Simulation summary

SnGeO4 (Pmn21) by DFT-PBEsol => enthalpy of formation -1.7 eV/atom
Zr$_{3}$AuCu$_{2}$Cs$_{3}$N$_{6}$ (No. 21) by DFT-PBE => enthalpy of formation -0.5 eV/atom
body-centered cubic tantalum(110) surface, t$_{film}$ = 11.6 Å by BLYP => E$_{surf}$ 1.8 J/m2 [experimental value: Ta (bcc, Im-3m): mean surface energy 2.8 J/m²]
InZnScO$_{4}$ (No. 160), neutral Cu interstitial (Cu$_{\mathrm{i}}$), 28-atom supercell by optB88-vdW (remark: doubtful) => total magnetic moment per cell 0.005 μB, highest spin moment of any atom 0.001 μB
BiSbI$_{6}$ (No. 148) by r2SCAN+D3(BJ) (remark: doubtful: it includes the strain energy of another functional's geometry) => alloy formation enthalpy from the R$\bar{3}$ parent compounds BiI$_{3}$ and SbI$_{3}$ 0.568 meV atom⁻¹
TaLaBa$_{2}$O$_{6}$ (No. 12), neutral Ta self-interstitial (Ta$_{\mathrm{i}}$), 30-atom supercell by DFT-PBEsol => largest displacement magnitude among host-lattice atoms 0.677 Å
InCuNi$_{2}$ (No. 187) by PET-OMat-S (machine-learned potential) => enthalpy of formation 0.1 eV/atom
1T-Nb$_{2}$CS$_{2}$ by PBE+rVV10L (remark: doubtful: it includes the strain energy of another functional's geometry) => enthalpy of formation -0.9 eV/atom
Sn2Ge2SSe3 (Pm), sheet, 2 layers by rev-vdW-DF2 (remark: doubtful) => ionisation energy 5.0 eV
Pt$_{2}$Ge$_{3}$ (No. 62) by DFT-r2SCAN => density of states within about 0.4 eV of the Fermi energy 0.241 states/eV per atom
In$_{2}$SeS (No. 156), 2D sheet, 4 monolayers by HSE06@PBE (remark: doubtful) => ionisation energy 5.9 eV
InAl2P3 (P3m1), (11-20) surface, 4.0 Å film by DFT-PBE => E$_{vac}$ − E$_{CBM}$ 3.7 eV